Calculated properties

| Compound | Space group | Theory | Result |
|---|---|---|---|
| Rb3PrBi2Se6 | C2/m | r2SCAN+rVV10 | minimum Bi–Se interatomic distance 2.97 angstrom; minimum Pr–Se interatomic distance 3.00 angstrom; minimum Rb–Se interatomic distance 3.40 angstrom |
| Na4Zn2GeSi | Amm2 | r2SCAN meta-GGA | minimum Zn–Si interatomic distance 2.35 angstrom; minimum Zn–Ge interatomic distance 2.40 angstrom; minimum Na–Si interatomic distance 3.11 angstrom; minimum Na–Ge interatomic distance 3.12 angstrom |
| Na4OAt2 | I4/mmm | r2SCAN+rVV10 | minimum Na–O interatomic distance 2.25 angstrom; minimum Na–At interatomic distance 3.32 angstrom |
| monoclinic Ag2 F6 In1 K1 | #14 | r2SCAN meta-GGA | minimum In–F interatomic distance 2.06 angstrom; minimum Ag–F interatomic distance 2.36 angstrom; minimum K–F interatomic distance 2.50 angstrom |
| tetragonal Ag4 Au5 Cu1 | #123 | r2SCAN meta-GGA | minimum Cu–Au interatomic distance 2.68 angstrom; smallest silver–silver separation d_min 2.89 angstrom; smallest gold–gold separation d_min 2.89 angstrom |
| orthorhombic Ir1 Se2 Y3 | #70 | r2SCAN meta-GGA | minimum Y–Ir interatomic distance 2.76 angstrom; minimum Y–Se interatomic distance 2.92 angstrom |
| orthorhombic Br5 Cd1 H1 K2 | #36 | r2SCAN+rVV10 | minimum H–Br interatomic distance 1.45 angstrom; minimum Cd–Br interatomic distance 2.67 angstrom; minimum K–Br interatomic distance 3.19 angstrom |
| tetragonal Ba13 P22 Si6 Sn8 | #121 | r2SCAN+rVV10 | minimum Si–P interatomic distance 2.23 angstrom; minimum Sn–P interatomic distance 2.62 angstrom; minimum Ba–P interatomic distance 3.14 angstrom |
| orthorhombic Ba1 Ga1 Nd1 O4 | #19 | r2SCAN meta-GGA | minimum Ga–O interatomic distance 1.84 angstrom; minimum Nd–O interatomic distance 2.34 angstrom; minimum Ba–O interatomic distance 2.57 angstrom |
| orthorhombic Fe4 Ni3 Si1 | #71 | r2SCAN meta-GGA | minimum Ni–Si interatomic distance 2.41 angstrom; smallest iron–iron separation d_min 2.48 angstrom; minimum Fe–Ni interatomic distance 2.48 angstrom |
| Ca3Ni4As4 | Immm | r2SCAN meta-GGA | minimum Ni–As interatomic distance 2.25 angstrom; minimum Ca–As interatomic distance 3.01 angstrom; minimum Ca–Ni interatomic distance 3.09 angstrom |
| PdPtGa | Pnma | r2SCAN meta-GGA | minimum Pt–Ga interatomic distance 2.54 angstrom; minimum Pd–Ga interatomic distance 2.58 angstrom |
| C14H15FN2O2S | P-1 | r2SCAN+rVV10 | minimum H–N interatomic distance 1.02 angstrom; minimum C–H interatomic distance 1.08 angstrom; minimum C–O interatomic distance 1.22 angstrom; minimum C–N interatomic distance 1.33 angstrom; minimum C–F interatomic distance 1.35 angstrom; smallest carbon–carbon separation d_min 1.36 angstrom |
| Ca3Sb2 | Pnma | r2SCAN+rVV10 | minimum Ca–Sb interatomic distance 3.08 angstrom |
| monoclinic Ag2 La8 Rh1 | #12 | r2SCAN meta-GGA | minimum La–Rh interatomic distance 2.73 angstrom; minimum La–Ag interatomic distance 3.12 angstrom; smallest lanthanum–lanthanum separation d_min 3.41 angstrom |
| orthorhombic Mn1 Pd8 Zn2 | #71 | r2SCAN meta-GGA | minimum Pd–Zn interatomic distance 2.56 angstrom; minimum Mn–Pd interatomic distance 2.69 angstrom |
| tetragonal Hf3 Ir1 Ru2 | #123 | r2SCAN meta-GGA | minimum Hf–Ru interatomic distance 2.80 angstrom; minimum Hf–Ir interatomic distance 2.81 angstrom |
| Sr3Zn2Ga3 | Cmcm | r2SCAN meta-GGA | smallest gallium–gallium separation d_min 2.63 angstrom; minimum Zn–Ga interatomic distance 2.65 angstrom; minimum Sr–Zn interatomic distance 3.22 angstrom; minimum Sr–Ga interatomic distance 3.23 angstrom |
| monoclinic C18H13FO2 | #4 | r2SCAN+rVV10 | minimum H–O interatomic distance 0.98 angstrom; minimum C–H interatomic distance 1.08 angstrom; minimum C–O interatomic distance 1.23 angstrom; minimum C–F interatomic distance 1.36 angstrom; smallest carbon–carbon separation d_min 1.37 angstrom |
| tetragonal Al8 Ho1 Mn4 | #139 | r2SCAN meta-GGA | smallest manganese–manganese separation d_min 2.54 angstrom; minimum Mn–Al interatomic distance 2.57 angstrom; minimum Ho–Al interatomic distance 3.03 angstrom |
| trigonal Cs1 K6 O2 | #162 | r2SCAN+rVV10 | minimum K–O interatomic distance 2.60 angstrom; minimum Cs–K interatomic distance 5.14 angstrom |
| tetragonal Hf1 Mn1 O6 Ta1 | #102 | r2SCAN+U | minimum Ta–O interatomic distance 1.92 angstrom; minimum Mn–O interatomic distance 1.97 angstrom; minimum Hf–O interatomic distance 2.06 angstrom |
| triclinic C6H5Cl3KNO5Ru | #2 | r2SCAN+rVV10 | minimum Ru–Cl interatomic distance 2.36 angstrom; minimum K–O interatomic distance 2.67 angstrom |
| rhombohedral Cs8 O6 Pa1 | #148 | r2SCAN+rVV10 | minimum Pa–O interatomic distance 2.22 angstrom; minimum Cs–O interatomic distance 2.74 angstrom |
| orthorhombic Br2 S2 | #41 | r2SCAN+rVV10 | smallest sulfur–sulfur separation d_min 1.93 angstrom; minimum S–Br interatomic distance 2.29 angstrom |
| cubic B6 Ni21 U2 | #225 | r2SCAN meta-GGA | minimum Ni–B interatomic distance 2.06 angstrom; smallest nickel–nickel separation d_min 2.38 angstrom; minimum U–Ni interatomic distance 2.47 angstrom |
| MoI3 | P21/m | r2SCAN+U+rVV10 | smallest iodine–iodine separation d_min 2.69 angstrom; minimum Mo–I interatomic distance 2.80 angstrom |
| tetragonal Ge1 Ru5 V4 | #123 | r2SCAN meta-GGA | minimum Ru–Ge interatomic distance 2.58 angstrom; minimum V–Ru interatomic distance 2.58 angstrom |
| rhombohedral Na2 O8 Sn3 Sr1 | #160 | r2SCAN meta-GGA | minimum Sn–O interatomic distance 2.06 angstrom; minimum Na–O interatomic distance 2.25 angstrom; minimum Sr–O interatomic distance 2.32 angstrom |
| tetragonal Cl4 F2 Os1 Rb2 | #139 | r2SCAN+rVV10 | minimum Os–F interatomic distance 1.91 angstrom; minimum Os–Cl interatomic distance 2.36 angstrom; minimum Rb–Cl interatomic distance 3.35 angstrom |
| monoclinic Br1 Cl2 Cs1 Cu2 | #11 | r2SCAN+rVV10 | minimum Cu–Cl interatomic distance 2.30 angstrom; minimum Cu–Br interatomic distance 2.46 angstrom; minimum Cs–Cl interatomic distance 3.46 angstrom |
| rhombohedral C6 F15 P1 | #148 | r2SCAN+rVV10 | minimum C–F interatomic distance 1.33 angstrom; minimum C–P interatomic distance 1.91 angstrom |